First-principles data

| Crystal | Functional | Remark | log10 k_f(200 °C) in s⁻¹ | log10 k_f(300 °C) in s⁻¹ | log10 k_f(400 °C) in s⁻¹ | 300 °C reverse rate constant per site at unit coverages, log10(k/s⁻¹) |
|---|---|---|---|---|---|---|
| the reaction CH3C(CH)CH3* → CH3C(C)CH3* + H* on Al-terminated D023-ZrAl3(110) | harmonic transition-state theory on optB88-vdW//rev-vdW-DF2 | the same calculation in rev-vdW-DF2 missed its lab check on barriers | 4.8 | 6.2 | 7.2 | 7.8 |